C$_{6}$H$_{11}$N$_{9}$O$_{10}$ [P2$_{1}$] by r2SCAN+rVV10 shifted to the HSE06 gap -> absorption threshold for vertical transitions at α = 1 μm⁻¹ 3.60 eV, computed excess of the optical onset over the energy gap 0.05 eV, absorption threshold for vertical transitions at α = 10 μm⁻¹ 3.60 eV, optical absorption coefficient for vertical transitions at a wavelength of 589 nm 0.00 per μm, limiting efficiency of a 0.5-micrometre-thick solar cell based on the direct absorption spectrum 0.9 %